Crystal, Symmetry, Case, Method, Principal ¹⁷O hyperfine value (smallest in size) [MHz], Principal ¹⁷O hyperfine value (middle in size) [MHz], Principal ¹⁷O hyperfine value (largest in size) [MHz], Core-polarization part of the isotropic ¹⁷O hyperfine coupling [MHz]
monoclinic HfO2, P21/c, "C on O's site next to Ca on Hf's site, charge -1, spin 1/2, on the O site with 3 Hf at a mean 2.08 Å, about C1 symmetry, nucleus: O with 1 C at 1.47 Å and 3 Hf at 2.19 to 2.23 Å, 1.47 Å from the atom with the most spin", HSE06, 0.20, 2.09, -32.6, 7.84
alpha-aluminium oxide, "R-3c, rhombohedral", "complex formed by gallium replacing aluminum and an oxygen vacancy, charge -1, spin 1/2, about C1 symmetry, nucleus: O with 3 Al at 1.75 to 1.85 Å, 2.56 Å from the atom with the most spin", HSE06, -88.3, -88.5, -122, 7.66
beta-gallia, "C2/m, monoclinic", "manganese replacing gallium, charge -1, spin 5/2, on the Ga site with 6 O at a mean 2.00 Å, about Cs symmetry, nucleus: O with 2 Ga at 1.80 to 1.89 Å and 1 Mn at 2.09 Å, 2.09 Å from the atom with the most spin, mean of 2 alike", HSE06, -6.95, -7.72, -10.6, 0.89
alpha-quartz silicon(IV) oxide, "P3221, trigonal", "complex formed by zirconium replacing silicon and a copper interstitial, charge +2, spin 1/2, about C1 symmetry, nucleus: O with 2 Si at 1.68 Å and 1 Cu at 1.92 Å, 1.92 Å from the atom with the most spin", HSE06, -20.8, -20.9, -46.8, 5.82